First-principles data

When Ta2MoSi (Ama2) is calculated with PET-MAD-S 1.6 (machine-learned potential) (remark: without LO-TO splitting), the maximum zone-center phonon frequency (no LO-TO splitting) is 304 cm^-1.

When ordered InSb0.75P0.25 (Cm) (+2% axial strain along [001] at fixed cross-section) is calculated with SevenNet-l3i5 (machine-learned potential) (remark: without LO-TO splitting), the maximum zone-center phonon frequency (no LO-TO splitting) is 279 cm^-1.